Simulation summary

DFT-PBEsol run on hexagonal GdCo3B2 (gadolinium cobalt boride) (P6/mmm, #191), [0001] axis strained uniaxially by +3% finished: average transverse strain = -0.956 %
DFT-PBE run on rhombohedral KNbO3 (R3m), +1% uniaxial strain along [0001] finished: average transverse strain = -0.159 %
DFT-r2SCAN run on hexagonal VSiC2 (P6_3mc, #186), [1-100] axis strained uniaxially by -1.5% finished: average transverse strain = 0.345 %
DFT-PBE run on alpha-NaS (P-62m), -1% uniaxial strain along [1-100] finished: average transverse strain = 0.243 %
DFT-PBE run on CsCu3S2 (P-3m1), -1.5% uniaxial strain along [1-100] finished: average transverse strain = 0.557 %
rev-vdW-DF2 run on trigonal Ge2SbScTe5 (P3m1, #156), [1-100] axis strained uniaxially by -1% finished: average transverse strain = 0.265 %
PBE+D3(BJ) run on 1T-NiTe2, [0001] axis strained uniaxially by -3% finished: average transverse strain = 0.827 %
DFT-PBE run on rhombohedral Al2Ga5P2As5 (R3m, #160), [1-100] axis strained uniaxially by -1.5% finished: average transverse strain = 0.348 %
DFT-PBEsol run on tetragonal Ba2CaReS6 (barium calcium rhenium sulfide) (I4/m, #87), [001] axis strained uniaxially by -1% finished: average transverse strain = 0.359 %
DFT-PBEsol run on tetragonal K3Cl2Br (I4/mmm, #139), [110] axis strained uniaxially by +3% finished: average transverse strain = -0.343 %
DFT-PBEsol run on trigonal Pd-Cu-In compound PdCu7In4 (P-3m1, #164), [11-20] axis strained uniaxially by -1% finished: average transverse strain = 0.500 %
DFT-PBE run on Tl2In2IClBr2 (P4mm), -1.2% uniaxial strain along [110] finished: average transverse strain = 0.288 %
PBE+D3(BJ) run on trigonal ordered In0.75Ga0.25Se0.625S0.375 (P3m1, #156), [1-100] axis strained uniaxially by -1.5% finished: average transverse strain = 0.411 %
DFT-PBEsol run on trigonal Ni-Al compound NiAl2 (P-3m1, #164), [0001] axis strained uniaxially by -1.6% finished: average transverse strain = 0.388 %
DFT-PBE run on chalcopyrite AlCuTe2, [110] axis strained uniaxially by +2.4% finished: average transverse strain = -0.678 %
DFT-PBEsol run on rhombohedral LiAgCl2 (lithium silver chloride) (R-3m, #166), [1-100] axis strained uniaxially by +0.8% finished: average transverse strain = -0.286 %